Calculated properties

HSE06+D3 run on orthorhombic AlNd3S6 in Cmc21, no. 36 finished: volume = 23.8 Å³/atom
GGA-PBEsol run on Sc10Tl4O3 in I4/mmm finished: resistivity at 300 K = 64.1 μΩ cm